First-principles data

an O vacancy with added N near the interface of amorphous HfO2 on amorphous InGaZn4O7, 0.2 Å into the amorphous HfO2 from interface 1
functional: HISS
remark: one site in one model; the glass itself may hold the carrier; includes a wider rearrangement of the stack; the same calculation in HSE06 missed its lab check
(+2/-1) charge transition level above the a-InGaZn$_4$O$_7$ VBM: 2.65 eV
(+1/-1) charge transition level above the a-InGaZn$_4$O$_7$ VBM: 2.54 eV

V_O defect in the interface region of a-Al$_2$O$_3$ on a-InGaZn$_4$O$_7$, a-InGaZn$_4$O$_7$ side, 2.2 Å from interface 1, site with 4 Zn nearest neighbors
functional: HSE06
remark: one site in one model; a metastable level; the glass itself may hold the carrier; a lower structure may be missing; this method missed its lab check
(+2/+1) charge transition level above the a-InGaZn$_4$O$_7$ VBM: 2.22 eV
conduction band minimum of amorphous InGaZn$_4$O$_7$ minus the (+2/+1) charge transition level: 0.25 eV
(+2/+1) charge transition level above the a-Al$_2$O$_3$ VBM: 2.01 eV
conduction band minimum of amorphous Al$_2$O$_3$ minus the (+2/+1) charge transition level: 3.43 eV